DFT results

Formula; Symmetry; System; Functional; Remark; Result
cubic Co2AlSi; No. 225; -; vdW-DF2; -; "density of states within about 0.2 eV of the Fermi level 0.340 states/eV per atom; mean Fermi velocity 5.445 10⁵ m/s; spin polarisation near the Fermi level 48.44 %; shear modulus (Hill average) 80.67 GPa; Young's modulus (Hill average) 209.5 GPa; elastic constant C11 259.0 GPa"
rhombohedral CaNiSi2; No. 166; -; r²SCAN+rVV10; -; "density of states within about 0.2 eV of the Fermi level 0.279 states/eV per atom; mean Fermi velocity 7.153 10⁵ m/s; Drude plasma energy (mean over directions) 4.902 eV; Drude plasma energy (in the basal plane) 5.367 eV; Drude plasma energy (along c) 3.804 eV; resistivity times mean free path, ρλ (mean over directions) 15.85 10⁻¹⁶ Ω m²"
cubic Ca2AuGa; No. 225; -; WC; -; "density of states within about 0.2 eV of the Fermi level 0.530 states/eV per atom; mean Fermi velocity 7.844 10⁵ m/s; shear modulus (Hill average) 23.60 GPa; Young's modulus (Hill average) 61.09 GPa; elastic constant C11 64.57 GPa; elastic constant C12 41.88 GPa"
orthorhombic TiRuIrPt; No. 47; -; HSE06; -; "density of states within about 0.2 eV of the Fermi level 0.516 states/eV per atom; mean Fermi velocity 5.671 10⁵ m/s"
Ti2CoGa; F-43m; -; PBEsol+SOC; -; "density of states within about 0.2 eV of the Fermi level 0.904 states/eV per atom; largest spin moment on one atom 1.098 μB; largest orbital moment on one atom, in size 0.022 μB"
Ti6Ga2C; P4/mmm; -; rMS-RPBEl; -; density of states within about 0.2 eV of the Fermi level 0.968 states/eV per atom
tetragonal BaPdGa; No. 129; -; HSE06; -; density of states within about 0.2 eV of the Fermi level 0.529 states/eV per atom
hexagonal scandium monoselenide (ScSe); No. 187; -; HSE06; -; "density of states within about 0.2 eV of the Fermi level 1.122 states/eV per atom; mean Fermi velocity 2.941 10⁵ m/s"
tetragonal SrIn4; No. 139; -; r2SCAN; -; density of states within about 0.2 eV of the Fermi level 0.220 states/eV per atom
orthorhombic Ga2NSb; No. 26; pressure: 4 GPa; r2SCAN; -; density of states within about 0.2 eV of the Fermi level 0.166 states/eV per atom
trigonal Ag2Sn3; No. 164; -; HSEsol; -; density of states within about 0.2 eV of the Fermi level 0.313 states/eV per atom
orthorhombic Hf3NbCN3; No. 25; -; r²SCAN-L; doubtful: the k-mesh, or the interpolation on it, may be too coarse; density of states within about 0.2 eV of the Fermi level 0.298 states/eV per atom
tetragonal Ti4CoAg; No. 123; -; rMS-RPBEl; -; "density of states within about 0.2 eV of the Fermi level 0.596 states/eV per atom; spin polarisation near the Fermi level 5.56 %; largest spin moment on one atom 1.027 μB"
tetragonal AuInPd2; No. 123; -; N12; -; "density of states within about 0.2 eV of the Fermi level 0.299 states/eV per atom; elastic constant C11 149.6 GPa; elastic constant C12 151.9 GPa; elastic constant C13 133.1 GPa; elastic constant C33 193.9 GPa; elastic constant C44 65.25 GPa"
SrLiZn; P4/nmm; -; r²SCAN+D4; -; density of states within about 0.2 eV of the Fermi level 0.774 states/eV per atom
hexagonal VWS2Te2; No. 187; -; HLE17; -; "density of states within about 0.2 eV of the Fermi level 0.563 states/eV per atom; spin polarisation near the Fermi level 30.14 %; largest spin moment on one atom 1.786 μB"